Simulation summary

crystal; space group; system; functional; result
MgScAl6; P4/mmm; +0.5% biaxial strain in the (001) plane; DFT (r2SCAN); calculated band gap 0.0 eV
orthorhombic cesium gold bismuth phosphide (Cs4Au2BiP); Amm2, no. 38; -; PET-OMat-S (machine-learned potential); "shear modulus (Hill average) 3.73 GPa; Young's modulus (Hill average) 10.21 GPa; Poisson's ratio (Hill average) 0.371; longitudinal speed of sound in a polycrystal 1.771 km/s; transverse speed of sound in a polycrystal 0.803 km/s; elastic Debye temperature 77.63 K"